Q: What does hybrid DFT (HSE06) give for Mg15ReP8N24 (P1, no. 1)?
A: The unit cell dimension a is 7.351 Å, the length of lattice vector b is 7.368 Å and the c is 9.734 Å.

Q: What does DFT (r2SCAN) give for CdZn2SSe2 (I-4m2, no. 119)?
A: The unit cell dimension a is 4.028 Å and the c is 17.36 Å.

Task: estimate the DFT (r2SCAN) result for InGa2AlP4 (I-4).
Answer: unit cell dimension a 5.574 Å and c 11.11 Å

Q: What does DFT (r2SCAN) give for silver tin selenide (Ag4Sn2Se5) (C2/m, no. 12)?
A: The unit cell dimension a is 7.260 Å, the length of lattice vector b is 4.192 Å and the c is 18.43 Å.

Q: What does hybrid DFT (HSE06) give for silver at the zinc position (site 2 of 2) in ordered Mg0.2Zn0.8O (Immm, no. 71) (on 1 of 20 sublattice sites)?
A: The unit cell dimension a is 3.039 Å, the length of lattice vector b is 4.242 Å, the c is 15.19 Å, the mean dopant–neighbour distance over the 6 closest atoms is 2.252 Å and the ΔV_atom/V_atom is 1.246 %.

Q: What does DFT (r2SCAN) give for scandium nickel phosphide (Sc3Ni4P4) (C2/m, no. 12)?
A: The unit cell dimension a is 7.349 Å, the length of lattice vector b is 12.35 Å and the c is 3.761 Å.

Q: What does DFT (r2SCAN) give for Sn substituting for Ti in L12 TiPt3 (Pm-3m) (12.5% Sn)?
A: The unit cell dimension a is 3.934 Å, the mean dopant–neighbour distance over the 12 closest atoms is 2.841 Å and the ΔV_atom/V_atom is 1.038 %.

Task: estimate the DFT (r2SCAN) result for bromine at the oxygen position (next to 3 Ga) in gallium titanium oxide (Ga4TiO8) (P-1, no. 2) (on 1 of 16 sublattice sites).
Answer: unit cell dimension a 2.995 Å, length of lattice vector b 6.904 Å, c 8.006 Å, mean dopant–neighbour distance over the 3 closest atoms 2.474 Å and ΔV_atom/V_atom 8.169 %